[r²SCAN] am-InGaZnO4, O atom (bonded to 1 Ga and 2 Zn; 3.48 Å from the defect) at an O vacancy holding one H (charge -1; as H on metal; the missing O was bonded to 1 Ga and 2 Zn; nearest metals Ga at 1.8 Å, Zn at 2.1 Å, In at 2.5 Å, Zn at 3.0 Å and Zn at 3.4 Å) (remark: not checked against measurements; a learned potential made the glass; metals trap two of the electrons, and in HSE06 such forms are almost never as stable as charge +1; includes a lasting rearrangement of the glass; without the cell's charged background, about 0.2 eV higher per unit of positive charge; with the core hole its sign may differ): ΔEB(O 1s, initial state) with respect to the pristine-film O average = -0.08 eV, O 1s BE shift (initial state only, same atom, defective minus pristine) = 0.30 eV
[r2SCAN on HSE06 geometries] zincblende SiGe (space group F-43m, cubic), Ge-site vacancy, an ordered alloy, charge -3, spin 1/2, about C2v symmetry, nucleus: Ge with 4 Si at 2.41 to 2.56 Å, 2.56 Å from the atom with the most spin, mean of 2 alike (remark: a lower, rearranged state exists; the state is in doubt; the isotropic part lacks core polarization): isotropic ⁷³Ge hyperfine constant = -53.1 MHz, b(⁷³Ge) (hyperfine tensor with A∥ = a + 2b) = -3.34 MHz
[harmonic transition-state theory on r2SCAN+rVV10//rev-vdW-DF2] surface reaction HCOOH_ads → CHOH_ads + O_ads on single-crystal Mo(111) (remark: the same calculation in rev-vdW-DF2 missed its lab check on barriers): log10 of the forward rate coefficient in s⁻¹ at 200 °C = 4.9, log10 of the forward rate coefficient in s⁻¹ at 300 °C = 6.3, log10 of the forward rate coefficient in s⁻¹ at 400 °C = 7.3, log10 of the backward rate constant in site⁻¹ s⁻¹ at 300 °C and unit coverages = 1.5, log10 of the reaction probability per incident gas molecule at 300 °C = 0.0
[r2SCAN+rVV10 on rev-vdW-DF2 geometries] pristine Cu(100), ordered monolayer of the thiol C12H10S (R-SH → RS* + ½ H2, R = biphenyl-4-yl), molecular coverage 5.26 nm⁻², 2 per periodic cell (remark: this kind of calculation missed its lab check; without the metal adatoms that real thiolates bind; such changes were mostly too negative): ΔWF upon coating = -1.67 eV
[HSE] wurtzite ZnO with titanium substituted on 2.08% of cation sites and a compensating cation-vacancy concentration of 2.08% of cation sites, fully relaxed, single Zn46TiO48 SQS (remark: not checked against measurements): kt² = 7.0 %
[PBEsol on rescaled r2SCAN geometries] LiNbO3 (space group R3c, rhombohedral), cleavage along the (11-20) plane, LiNbO3-type structure, a corrugated cut whose sides interlock by 0.73 Å, with O outermost on both sides (remark: not checked against measurements; a lower structure may be missing): relaxed work of separation W_sep in the 1×1 surface cell (both surfaces combined) = 2.23 J m⁻²
[transition-state theory on rev-vdW-DF2//r2SCAN+rVV10] amorphous MoO3 with 4.1 OH per nm² (a model of molybdenum's native oxide), reaction AcOH → OAc* + H* (by O-H scission; AcOH = acetic acid), 1.46 nm² cell, gas at 10 Pa (remark: this method missed its lab check on sticking probabilities; a lower path may exist; one patch of a glass that a learned potential made; with estimated vibrations): lg(k/s⁻¹) for the reaction starting from the adsorbed state, 250 °C = 6.3
[r2SCAN-D4/SMD//B3LYP-D4] acid hydrolysis of the B–N bond in the SiBN cluster model B(OH)2-NHSiH3 by aqueous H3O⁺, 3 added explicit waters, c(etchant) = 1 mol/L, along the associative path (remark: this method missed its lab check; in ωB97M-V/SMD it lies below a neighboring minimum, so is no barrier from that side): relative free energy of the second transition structure (H transfer) at 25 °C, with the sum of the isolated reactants set to zero = 19.4 kJ mol⁻¹